First-principles data

[SnCl(OH)5]2- (solvent: water) (singlet octahedral complex) was studied in B3LYP-D4/C-PCM with no outer waters, where its Sn–Cl bond distance equals 2.584 Å, its d_min(Sn–OH) equals 2.080 Å and its d_max(Sn–OH) equals 2.086 Å.